Computed values

Formula  Symmetry  Case  Functional  Remark  Surface energy γ [J/m²]
tetragonal Sn2Pd4Ca  I4/mcm, No. 140  (101) slab, 14.5 Å slab  PET-OMat-S (machine-learned potential)  -  0.96
rhombohedral CuAg3  R-3m, No. 166  (10-10) slab, 8.1 Å slab  PBEsol  -  1.18
monoclinic Ni2TiHf  P21/m, No. 11  (010) slab, 4.0 Å slab  MACE-MPA-0 (machine-learned potential)  -  1.89
triclinic AuSbS2  P-1, No. 2  (010) slab, 11.6 Å slab  PBEsol  -  0.35
monoclinic AuPtHf2  P21/m, No. 11  (100) slab, 10.2 Å slab  r²SCAN+SOC  doubtful: it includes the strain energy of another functional's geometry  1.75
orthorhombic NiMgO3  Pnma, No. 62  (001) slab, 9.7 Å slab  HSE06  doubtful: it includes the strain energy of another functional's geometry  1.52
tetragonal In4AuNi  P4/mmm, No. 123  (101) slab, 11.0 Å slab  AM05  doubtful: it includes the strain energy of another functional's geometry  0.88
Lu2Si2O7  P21/c  (010) surface, 5.3 Å film  r²SCAN+rVV10  -  1.45